Simulation summary

| Compound | Space group | Case | Method | Remark | Result |
|---|---|---|---|---|---|
| Co2B | I4/mcm | P substituting for B, 1 in 8 | r²SCAN | - | energy of substitution 0.3 eV |
| monoclinic CdGePAs | Cc | (010) surface plane, film thickness 16.5 Å | SevenNet-0 (machine-learned potential) | - | E_surf 0.5 J/m2 |
| cubic lithium hexahydridoplatinate(IV) | Fm-3m | (111) surface plane, film thickness 3.8 Å | HISS | - | computed minimum direct energy gap 6.130 eV |
| tetragonal Ti2FePt | P4/mmm | (110) surface plane, film thickness 4.0 Å | HSE06 | - | electronic density of states near the Fermi level (within about 0.2 eV) 0.527 states/eV per atom |
| tetragonal Mg4ZrZn5 | P4/mmm | (110) surface plane, film thickness 4.5 Å | r²SCAN+D3(BJ) | doubtful | electronic density of states near the Fermi level (within about 0.2 eV) 0.516 states/eV per atom |
| orthorhombic Sr4O2TeSe | Amm2 | - | r²SCAN | - | mh* (harmonic average over directions) 0.494 m0 |
| monoclinic Sr3SeTeS | C2/m | - | HSE06 | doubtful | electron effective mass 0.38 m0 |
| cubic Mn4LiCo7Si4 | Fd-3m | dopants on mutually distant sites | PBEsol | doubtful | pairwise interaction energy ΔE_int (positive = repulsive) -0.008 eV |
| tetragonal ordered RhIn0.2Al0.8 | P4/mmm | - | PBEsol | - | formation enthalpy -1.0 eV/atom |
| monoclinic PtInF6 | C2/m | two-dimensional crystal, 1 ML | r²SCAN+rVV10 | - | electron work function 6.3 eV |
| SrMg2Zn2Ge2 | R-3m | Sb substituting for Ge, 1 in 8 | HSE06 | doubtful: it includes the strain energy of another functional's geometry | energy of substitution 0.1 eV |
| monoclinic ordered NbW2.5Mo2.5 | C2/m | neutral W-site vacancy (V_{W}) (next to 6 Mo and 2 W), 36-atom supercell, elemental reference states | PET-MAD-S 1.6 (machine-learned potential) | - | ΔEf 3.5 eV |